Calculated properties

r²SCAN+U run on CrFeMgO4 (P4_122, #91) finished: shear modulus = 86.4 GPa, Young's modulus = 225 GPa, Poisson ratio = 0.30, density = 4.51 g/cm³, hydrostatic bulk modulus = 192 GPa, universal anisotropy index = 0.19
r²SCAN run on CaZnGe (P-6m2) finished: permittivity at 633 nm (ε1) = 20, permittivity at 633 nm (ε2) = 20
r²SCAN+U run on As2MoO8Tl (P-1, #2) finished: magnetisation = 0.062 T
r²SCAN run on Ga3RhSc8 (P6_3mc, #186) finished: states at the Fermi level = 0.14 per eV per atom
r²SCAN+rVV10 run on DyGdH2I4 (P-6m2, #187) finished: hole mass (in the ab plane) = 1.4 m_e, hole mass (along c) = 0.94 m_e
r²SCAN run on GaGeZr4 (P4/mcc, #124) finished: electrons per atom (filled shells, Ge 4s) = 1.3, band centre from the Fermi level (filled shells, Ge 4s) = -8.81 eV, electrons per atom (filled shells, Ge 4p) = 3.0, band centre from the Fermi level (filled shells, Ge 4p) = -2.80 eV
r²SCAN+U run on MnO8P2Yb (P-1, #2) finished: volume = 11.8 Å³/atom
r²SCAN run on Au5Ca2Si (I4mm, #107) (remark: elastically unstable) finished: density = 9.77 g/cm³
HSE run on zincblende BiGa finished: theoretical band gap with spin-orbit coupling = 0.00 eV
r²SCAN run on MnO6PuRb (P312, #149) finished: hole mass (in the ab plane) = 3.5 m_e, hole mass (along c) = 26 m_e
HSE run on O7Ra3Tc2 (I4/mmm, #139) finished: theoretical least direct gap = 2.69 eV
r²SCAN+U+rVV10 run on MgCoCl4·8H2O (P-1, #2) finished: largest spin moment within a sphere = 2.58 μB